Calculated properties

Task: estimate the HSE06 with spin-orbit coupling result for AgSbTe (space group Pnma, #62).
Answer: E_inv (HSE06, negative for inverted bands) -0.13 eV